Q: What does PBEsol give for the band of the Si-O stretch of OH bonded to Si (mixed with the bend of OH bonded to Si; motion of the slab's own bonds; 4 modes per cell) at the reacting site before the step O-H* + Hf(MeCp)2Me(OMe) → O-Hf(MeCp)2(OMe)* + CH4 on α-cristobalite SiO₂(101) with a single-silanol density of 4.9 nm⁻² (1.6 nm² per periodic cell) (remark: such values missed their lab check in r2SCAN+rVV10)?
A: The intensity-weighted mean harmonic frequency is 905 cm-1.

Q: What does r2SCAN give for a defect pair of an O interstitial defect and a substitutional N impurity (Oᵢ–N_Si) in c-Si (charge 0, C1 symmetry, local vibrational mode: the 3rd highest of 4)?
A: The harmonic wavenumber ν̃ is 678 cm-1, the harmonic vibrational frequency (64-site supercell, single k-point) is 669 cm-1 and the localised-mode wavenumber in the harmonic approximation for ¹⁵N rather than ¹⁴N on the defect's N site is 661 cm-1.

Q: What does PBEsol give for the band of the symmetric W-F stretch of F bonded to W (mixed with the bend of OH bonded to two Hf; one mode per cell) at the reacting site after the step O-H* + WF6 → O-WF5* + HF on hydroxylated monoclinic HfO2(-111), with 2.3 terminal OH and 2.3 bridging OH per nm² (1.3 nm² cell) (remark: such values missed their lab check in r2SCAN+rVV10; the product may have lower forms)?
A: The band position (harmonic approximation) is 700 cm-1.

Q: What does HSE06 at r2SCAN's lattice give for a defect pair of a H interstitial defect and a vacancy on the Si sublattice (Hᵢ–V_Si) in 4H-SiC (space group #186) (4H polytype, charge -2, C1 but nearly Cs symmetry, local vibrational mode: the 3rd highest of 3, a bend or wag of H across its bond to C) (remark: may lie within the host's longitudinal optical band)?
A: The harmonic wavenumber ν̃ is 1005 cm-1.

Task: estimate the r2SCAN+rVV10 result for the band of the rock of CH3 bonded to C (mixed with the rock of CH3 bonded to N; rock of CH2 bonded to C and N; the 2nd highest in wavenumber of 4 such; 3 modes per cell) at the reacting site after the step Hf(NEtMe)4 → Hf(NEtMe)3* + NEtMe* on bare β-Si3N4(0001) (1.5 nm² cell) (remark: such values missed their lab check in r2SCAN+rVV10; the product may have lower forms).
Answer: intensity-weighted mean harmonic frequency 1111 cm-1 and harmonic wavenumber ν̃ of the deuterated analogue (D instead of H) 876 cm-1